## Pt3Pd (Cmmm), +0.5% uniaxial strain along [100]
EAM (force field) results
V/N: 15 A^3/atom

## Eu2AgCuSb2 (P-6m2)
MACE-MPA-0 (machine-learned potential) results
V/N: 26 A^3/atom

## Zr₂SSe₂Te (P3m1), +2% uniaxial strain along [1-100]
PBE+D3(BJ) results
V/N: 25 A^3/atom

## Cd₂ZnSTe₂ (Imm2), +2% biaxial strain in the (001) plane
PBE+D3 results
V/N: 30 A^3/atom